[GW (G₀W₀@r²SCAN)] tetragonal CdBeSiS4 (I-4, No. 82): computed band gap Eg = 4.4 eV
[GW (G₀W₀@r²SCAN)] monoclinic Mg3Al14O24 (Cm, No. 8): computed band gap Eg = 8.0 eV
[DD-r²SCANH with spin-orbit coupling] monoclinic NaLaSe2 (C2/m, No. 12): computed band gap Eg = 3.0 eV
[HSE06] orthorhombic SrWO4 (Cmc2_1, No. 36): computed band gap Eg = 3.8 eV